Simulation summary

cubic BN (F-43m) with Cd on 1.56% of the B sites (1.3×10²¹ cm⁻³), periodic array of neutral dopants, at the undoped r2SCAN lattice, no spin-orbit coupling; r2SCAN meta-GGA (remark: not checked against measurements; the valence band edge is ill-defined); shift on doping of the lowest level into which the valence band edge splits (majority spin) -0.225 eV; spectral weight of the lowest level into which the valence band edge splits (majority spin) 69 %; shift on doping of the second-lowest level into which the valence band edge splits (majority spin) 0.524 eV; spectral weight of the second-lowest level into which the valence band edge splits (majority spin) 26 %
Mo-doped cubic SrTiO$_3$ (Pm-3m) with 6.25% of the Ti sites substituted (1.0×10²¹ cm⁻³), periodic array of neutral dopants, at the undoped r2SCAN lattice, site symmetry m-3m, no spin-orbit coupling; r2SCAN meta-GGA (remark: not checked against measurements; another form is close in energy, and other methods may prefer it; its carriers are neither clearly free nor bound); shift on doping of the lowest level into which the valence band edge splits (majority spin) -0.157 eV; spectral weight of the lowest level into which the valence band edge splits (majority spin) 8 %; shift on doping of the second-lowest level into which the valence band edge splits (majority spin) -0.047 eV; spectral weight of the second-lowest level into which the valence band edge splits (majority spin) 91 %
N-site-doped GaN (P63mc, [P]/([P]+[N]) = 2.78%, N_P = 1.2×10²¹ cm⁻³), periodic charge-neutral doping, pristine r2SCAN lattice constants, SOC not included; r2SCAN meta-GGA (remark: not checked against measurements); shift on doping of the lowest level into which the valence band edge splits -0.233 eV; spectral weight of the lowest level into which the valence band edge splits 44 %; shift on doping of the second-lowest level into which the valence band edge splits 0.324 eV; spectral weight of the second-lowest level into which the valence band edge splits 52 %